Calculated properties

Si(111) terminated with 1 ML H (one per top Si atom) and loaded with 3.5 HF/nm², surface unit cell of 1.15 nm²; HSE06//r²SCAN+rVV10 (remark: a rebuilt layer, which a real surface needn't reach; r2SCAN+rVV10 missed its lab check on level shifts); shift of the vacuum level from the unmodified surface, relative to the potential deep in the slab: 0.53 eV